1. dissociation of adsorbed OC(O)CC(O)CFO into adsorbed OC(O)CC(O)CO and F on Cu(111): rev-vdW-DF2 (remark: a lower path, on which other bonds change too, may exist) C-F separation at the saddle point for the dissociating bond 1.68 Å, imaginary frequency of the transition state (magnitude, rigid slab) 174 1/cm, net Bader charge of the adsorbate at the transition state -1.48 e, E_ZPE(TS) − E_ZPE(IS) -0.11 eV